DFT results

acetic acid adsorbed on bare tetragonal W2N(001), of the β-Mo2N type, adsorbed as the whole molecule, 0.68 per square nanometre | r2SCAN+rVV10 (remark: the surface is metastable, as it has a lower form; at best metastable, as a reacted form is lower in r2SCAN+rVV10) | net Bader charge on the adsorbate -1.06 e | work function change on adsorption -0.11 eV
CH<sub>3</sub>N(CH<sub>3</sub>)CH<sub>2</sub>CHNCH<sub>2</sub> on Al-terminated NiAl(100) | rev-vdW-DF2 | net Bader charge on the adsorbate -2.05 e | work function change on adsorption (one adsorbate per 1.0 nm²) -0.91 eV | highest harmonic wavenumber of the adsorbate 3022 cm-1
SiH2I adsorbed on Si-terminated CoSi2(111) precovered with 3.4 acac per nm², 1.49 nm² cell, acac: acetylacetonate | rev-vdW-DF2 (remark: the surface itself rearranges; the layer rearranges into a higher form than its reference, and a lower one may exist; the layer has a lower arrangement that the search missed) | net Bader charge on the adsorbate -0.24 e | work function change on adsorption 0.16 eV | highest harmonic wavenumber of the adsorbate 2147 cm-1
WO<sub>2</sub>Cl<sub>2</sub> adsorbate on a tetragonal WSi<sub>2</sub>(112) slab with Si termination and a pre-existing O adlayer of 12.1 atoms nm⁻², periodic surface cell of 1.24 square nanometres | rev-vdW-DF2 (remark: the surface itself rearranges; the layer rearranges into a higher form than its reference, and a lower one may exist; an adsorbed state may be short-lived; it may split as it lands; may include a further rebuilding of the surface) | net Bader charge on the adsorbate -1.92 e | work function change on adsorption 0.16 eV | highest harmonic wavenumber of the adsorbate 707 cm-1
Al(C2H5)Cl adsorbed on Al/Cu-terminated η2-CuAl(001) (axes b < c < a) | rev-vdW-DF2 | net Bader charge on the adsorbate -0.06 e | work function change on adsorption (one adsorbate per 1.23 nm²) 0.17 eV | highest harmonic wavenumber of the adsorbate 2976 cm-1
SiH<sub>2</sub>Cl on Ni/Si-terminated NiSi(111) with 1.9 Me-amd nm⁻² preadsorbed, 1.54 nm² cell, Me-amd: N,N'-dimethylacetamidinate | rev-vdW-DF2 (remark: the layer rearranges into a higher form than its reference, and a lower one may exist; the search may have missed a lower arrangement of the layer) | net Bader charge on the adsorbate -0.32 e | work function change on adsorption -0.21 eV | highest harmonic wavenumber of the adsorbate 2113 cm-1
PF adsorbed on Al-terminated Ni2Al3(10-11) | rev-vdW-DF2 | net Bader charge on the adsorbate -1.57 e | work function change on adsorption (one adsorbate per 1.21 nm²) 0.45 eV | highest harmonic wavenumber of the adsorbate 665 cm-1
CH<sub>3</sub>CH<sub>2</sub>CH<sub>2</sub>CH<sub>2</sub>/Rh(100) adsorption system | rev-vdW-DF2 | net Bader charge on the adsorbate -0.07 e | work function change on adsorption (one adsorbate per 1.16 nm²) -0.57 eV | highest harmonic wavenumber of the adsorbate 3011 cm-1